First-principles data

formula  space group  case  functional  remark  result
GaAl2PAs2  P3m1  -  LDA  -  volume 22 Å³ per atom
intermetallic LaAg2Al3  No. 191  lattice fixed to that of LaPd2Al3  PBEsol  -  resistivity at 300 K 16 μΩ cm
intermetallic Ti2NbIn  No. 225  -  PBEsol  without LO-TO splitting  top optical phonon 245 cm⁻¹
Pb3CdSe2Te2  No. 166  -  HSE06  -  energy of formation -0.5 eV per atom
yttrium cobalt platinum boride Y2CoPtB  No. 123  -  MACE-MPA-0 (machine-learned potential)  -  elastic constant C44 14.28 GPa; Poisson's ratio (Hill average) 0.342; longitudinal speed of sound in a polycrystal 4.358 km/s; transverse speed of sound in a polycrystal 2.134 km/s; elastic Debye temperature 269.5 K
Au3Al  P4/mmm  -  optPBE-vdW  -  energy of formation -0.2 eV per atom
intermetallic MoPt2  No. 71  +1.6% (100) biaxial strain  PET-OMat-S (machine-learned potential)  -  energy relative to the unstrained cell 11.57 meV/atom; mean in-plane stress, positive in tension 7.467 GPa
indium gallium aluminum selenide In2GaAlSe4  No. 5  -  PBEsol  without LO-TO splitting  top optical phonon 359 cm⁻¹
intermetallic Ti2Sn  No. 189  -  r²SCAN  -  density of states within about 0.2 eV of the Fermi level 1.129 states/eV per atom; Drude plasma energy (mean over directions) 2.166 eV; Drude plasma energy (in the basal plane) 2.271 eV; Drude plasma energy (along c) 1.939 eV; resistivity times mean free path, ρλ (mean over directions) 20.32 10⁻¹⁶ Ω m²; resistivity times mean free path, ρλ (in the basal plane) 19.07 10⁻¹⁶ Ω m²
mercury beryllium sulfide HgBe4S5  No. 119  -  PBEsol  -  theoretical smallest direct gap 2.090 eV
AgSc2AsSe2  No. 119  uniaxial ε_[100] = +3%, ε⊥ = 0  WC  -  theoretical band gap 1.0 eV
Sn3Si4Ge2C3  No. 8  -  optB86b-vdW  doubtful: it includes the strain energy of another functional's geometry  energy of mixing from SnGe2C and SnSi2C in the R3m structure 43.82 meV/atom
CaSnSeTe  Pmm2  -  HSE06  -  density 4.981 g/cm³; mean distance to the nearest neighbour 2.986 Å; lattice constant a 4.358 Å; lattice constant b 6.221 Å; lattice constant c 4.493 Å; mean distance from the Ca site to its 6 nearest neighbours 3.124 Å
intermetallic Mg2Y3Sc  No. 123  +3% strain applied along the [100] axis  LDA  -  density of states within about 0.2 eV of the Fermi level 1.402 states/eV per atom; energy relative to the unstrained cell 1.934 meV/atom; uniaxial stress, positive in tension 0.771 GPa
intermetallic Mg2Rh3In  No. 65  uniaxial ε_[100] = -2.25%, ε⊥ = 0  HSE06  without LO-TO splitting  top optical phonon 324 cm⁻¹
sodium zinc oxide Na2ZnO2  No. 139  -  PBEsol  -  lowest optical phonon at the zone centre (negative if imaginary) 114.9 cm⁻¹; mean electronic relative permittivity 3.286; mean lattice thermal conductivity at 300 K 4.688 W/(m K); lattice thermal conductivity across the c axis at 300 K 4.378 W/(m K); lattice thermal conductivity along the c axis at 300 K 5.306 W/(m K); mean lattice thermal conductivity at 300 K with a single isotope of each element 4.770 W/(m K)
SrCuCl4  I4/mcm  -  HSE06  not the ground state  largest spin moment on one atom 0.651 μB
InBN2  No. 115  -  r²SCAN  without LO-TO splitting  top optical phonon 893 cm⁻¹
WGe5C6  No. 21  at 3 GPa  r²SCAN  -  lowest optical phonon at the zone centre (negative if imaginary) 141.2 cm⁻¹
NbIrZn  P-6m2  -  HSE06  -  volume 15 Å³ per atom
intermetallic TiZnRhGa  No. 119  -  SOGGA  -  volume 14 Å³ per atom
V4S5Te3  No. 156  -  rVV10  -  lowest optical phonon at the zone centre (negative if imaginary) -95.40 cm⁻¹
intermetallic V2Al  No. 63  +3% (010) biaxial strain  vdW-DF-cx  -  density of states within about 0.2 eV of the Fermi level 1.025 states/eV per atom
yttrium aluminum antimonide Y3AlSb4  No. 160  -  PBEsol  -  energy of formation -0.4 eV per atom